First-principles data

Task: estimate the r²SCAN+rVV10 result for the band of the O-H stretch of weakly hydrogen-bonded OH bonded to Si and Y (one mode per cell) at the reacting site after the step Y-O-H* + HfCl4 → Y-O-HfCl3* + HCl (earlier: YCp3 binds at O-H and loses Cp as CpH, then H2O replaces the grafted group's Cp with OH, releasing CpH (twice)) on α-cristobalite SiO2(101) with 4.9 single silanols per nm² (1.6 nm² cell) (remark: one OH had gained or lost an atom beforehand, which the equation doesn't show; the product may have lower forms).
Answer: mean length of the stretching bonds 0.970 Å, Cartesian force constant between the bond's two atoms (along the bond) 45.1 eV/Å² and hydrogen-bond length from H to Cl 2.35 Å